Computed values

r2SCAN gives the 96 O atoms in a-InGaZnO4 model prepared by cooling at 3 K/ps (melt-quench model no. 8, without defects) (remark: not checked against measurements; a learned potential made the glass) an initial-state O 1s core-level shift (CLS) averaged over the 12 sites bonded to 1 In, 1 Ga and 1 Zn and referenced to the mean binding energy of all O sites of -0.16 eV, an initial-state O 1s core-level shift (CLS) averaged over the 9 sites bonded to 1 In, 1 Ga and 2 Zn and referenced to the mean binding energy of all O sites of 0.02 eV and an O 1s XPS binding energy shift from the all-O average (initial-state approximation, mean of the 3 sites bonded to 1 In and 3 Zn) of -0.10 eV.